{"formula": "ordered Cd0.25Zn0.75Se", "sg": "No. 215", "xc": "DFT (r2SCAN)", "E_f [eV/atom]": -0.81}
{"formula": "ordered Ba0.8Sr0.2O", "sg": "No. 87", "xc": "hybrid DFT (HSE06)", "computed minimum direct band gap [eV]": 3.44}
{"formula": "NiMn2Ti3(PO4)6", "sg": "No. 146", "xc": "r2SCAN+U", "bulk modulus K [GPa]": 132}
{"formula": "Sc2Zr2O7", "sg": "No. 227", "xc": "DFT (r2SCAN)", "E_f [eV/atom]": -3.54}
{"formula": "CaAg2In", "sg": "No. 225", "xc": "DFT (r2SCAN)", "√⟨v_F²⟩ [10⁵ m/s]": 9.21, "a-axis plasma energy ħω_p [eV]": 6.42, "plasma frequency ωp along b [eV]": 6.42, "c-axis plasma energy ħω_p [eV]": 6.42}
{"formula": "wurtzite zinc oxide", "sg": "No. 186", "xc": "DFT (r2SCAN)", "dh [pC/N]": 0.1, "lowest eigenvalue of the piezoelectric strain tensor d_3jk (field along polar axis 3) [pC/N]": -5.9, "highest piezoelectric charge constant in shear [pC/N]": 16.7, "k²_max (thickness-shear mode) [%]": 14.4}
{"formula": "Cu2GaBS4", "sg": "No. 82", "xc": "DFT (r2SCAN)", "magnetization M [μB/atom]": 0.00}
{"formula": "MgTi3N4", "sg": "Cmmm", "xc": "phonons alone in r2SCAN, at 300 K", "r2SCAN electron mean free path at room temperature, including any spin-orbit correction [nm]": 3.9, "phonon-limited electrical resistivity at room temperature [μΩ-cm]": 29.32}
{"formula": "HfPt3", "sg": "No. 59", "xc": "isotropic Eliashberg theory in r2SCAN", "r2SCAN superconducting transition temperature from isotropic Eliashberg theory [K]": 0.0}
{"formula": "alabandite (manganese sulfide)", "xc": "hybrid DFT (HSE06)", "computed energy band gap [eV]": 2.87}
{"formula": "SrPd2Au4 (321)", "sg": "No. 139", "xc": "DFT (r2SCAN)", "workfunction [eV]": 3.83}
{"formula": "indium(III) telluride", "sg": "No. 160", "case": "temperature: 300", "observed": "In2Te3 (α, F-43m): thermal conductivity 1.122 W/(m K) (300 K); In2Te3 (β, sphalerite, F-43m): thermal conductivity 0.695 W/(m K) (300 K, lattice part)", "xc": "Boltzmann equation in PET-MAD, on a structure that the potential relaxed and DFT didn't", "κC/(κP + κC) at room temperature (phonon BTE, ML potential) [%]": 5.82, "fractional four-phonon scattering rate Γ4/Γ_tot of heat-carrying phonons at room temperature from the Boltzmann transport equation (BTE) using an ML interatomic potential [%]": 12.9, "Λ at κ_cum/κL = 0.5 (MLP-based phonon BTE, 300 K) [nm]": 16.7, "aa component of the lattice thermal conductivity tensor at room temperature (phonon Boltzmann equation, ML interatomic potential) [W/m·K]": 1.48, "bb component of the lattice thermal conductivity tensor at room temperature (BTE with MLIP force constants) [W/m·K]": 1.48, "lattice thermal conductivity along the c axis at room temperature (BTE, MLIP) [W/m·K]": 0.46}